DFT results

Q: What does r²SCAN give for the (01-12) twin boundary in corundum Al2O3?
A: The shortest Al-Al distance is 2.65 Å, the shortest Al-O distance is 1.85 Å and the shortest O-O distance is 2.49 Å.

Q: What does r²SCAN give for the Σ53 (950)[001] symmetric tilt grain boundary in fcc Al?
A: The shortest Al-Al distance is 2.54 Å.

Task: estimate the r²SCAN result for the Σ57 (227)[1-10] symmetric tilt grain boundary in CsCl-type IrAl.
Answer: shortest Al-Al distance 2.64 Å, shortest Al-Ir distance 2.41 Å and shortest Ir-Ir distance 2.59 Å

Q: What does r²SCAN give for the Σ5 (310)[001] symmetric tilt grain boundary in CsCl-type RuAl?
A: The shortest Al-Al distance is 2.65 Å, the shortest Al-Ru distance is 2.41 Å and the shortest Ru-Ru distance is 2.57 Å.